Computed values

formula	symmetry	system	theory	remark	result
W	Im-3m	Mo on W's site at the coherent twin boundary on (112)	r²SCAN	-	net atomic charge of Mo from Bader analysis, site nearest the fault plane 0.18 e; nearest-neighbour distance of Mo at the site closest to the fault plane 2.742 Å; QTAIM charge of Mo at a site remote from the fault 0.17 e; shortest bond length of Mo in the bulk-like region away from the fault 2.743 Å; relaxation volume at a bulk-like site far from the fault plane -0.3 Å^3
Mo interstitial in a-Ta<sub>2</sub>O<sub>5</sub>	-	defect charge 0, ensemble average over cells	r²SCAN	a learned potential made the glass	atoms-in-molecules charge of Mo in the pre-migration state 1.24 e; total spin moment at the initial state (IS) of the hop 0.7 μB; d<sub>min</sub>(Mo–X), X = any atom, migration initial state 2.10 Å; E<sub>strain</sub>(IS) of the amorphous host, migration 2.09 eV
hexagonal ruthenium (Ru)	P6<sub>3</sub>/mmc	molybdenum on a ruthenium site at an I2-type (0001) stacking fault	r²SCAN	-	net atomic charge of Mo from Bader analysis, site nearest the fault plane 0.83 e; nearest-neighbour distance of Mo at the site closest to the fault plane 2.652 Å; QTAIM charge of Mo at a site remote from the fault 0.85 e; shortest bond length of Mo in the bulk-like region away from the fault 2.649 Å; relaxation volume at a bulk-like site far from the fault plane 2.0 Å^3
Mo adatom on a free-standing 1H-WS<sub>2</sub> monolayer with a nearest-neighbour S divacancy in the top layer	-	at its adsorption site for approach from above	r²SCAN+rVV10	-	Q<sub>B</sub>(Mo) 0.51 e; Hirshfeld atomic spin moment, Mo 1.49 μB; net spin magnetization 2 μB; shortest Mo–W distance d<sub>min</sub> 2.49 Å; shortest Mo–S distance d<sub>min</sub> 2.57 Å
Mo(110)/m-HfO<sub>2</sub>(010)/Mo(110) MIM structure with 5.6 added oxygen atoms per nm²	-	Mo atom (bonded to 2 O at 2.16 to 2.47 Å and 9 Mo at 2.60 to 3.17 Å; in the electrode's outer plane) in a stack	r²SCAN	one small model of the interface	topological (Bader) charge of Mo in the ground state 0.39 e
GaAs(110), with one OH on each top Ga and one H on each top As	-	Mo atom (in ClMoO2; bonded to 2 O and Cl, and to O of the surface) of the adsorbed product of the step O-H* + MoO2Cl2 → O-MoO2Cl* + HCl, coverage 0.74 per nm²	r²SCAN on r²SCAN+rVV10 geometries	the surface is metastable, as it has a lower form; the product may have lower forms	Q<sub>Bader</sub> of Mo (ground state) 2.56 e
clean Mo(110)	-	surface Mo atom (bonded to 10 Mo, and to C of the adsorbate; level with the adsorbate-free surface's top heavy atom; one of 8 alike) beside the adsorbed product of the step AlMe* → Al* + Me* (earlier: AlMe3 monomer dissociates at its bond to Me, then the fragment gives Me to the face), adsorption density 0.89 nm⁻²	r²SCAN on r²SCAN+rVV10 geometries	the product may have lower forms	Q<sub>Bader</sub> of Mo (ground state) 0.12 e; Bader charge on Mo in the core-hole state, including the charge of the hole -0.31 e; spread of the Mo 3d5/2 initial-state shifts across like atoms (highest minus lowest) 0.08 eV
(111)-oriented TiN with O on every N site of the next growth layer and H attached to one of every three such O atoms	-	Mo atom (bonded to H and 5 Cl, and to Ti of the surface) of intact adsorbed MoCl5, adsorption density 1.08 nm⁻²	r²SCAN on r²SCAN+rVV10 geometries	an idealized termination; may be in another magnetic state; a bond of the surface opens	Q<sub>Bader</sub> of Mo (ground state) 1.79 e; Bader charge on Mo in the core-hole state, including the charge of the hole 1.49 e; Mo local magnetic moment (spin part, ground state) 0.04 μB; spin magnetic moment localised on the molybdenum site with the core-level vacancy present 2.26 μB; Bader electron gain ΔN of the adsorbate in response to core ionization (overestimates the transferred charge) 1.04